| Crystal | Space group | Method | g(EF) [per eV per atom] |
|---|---|---|---|
| Ti3Al | I4/mmm | r2SCAN | 0.73 |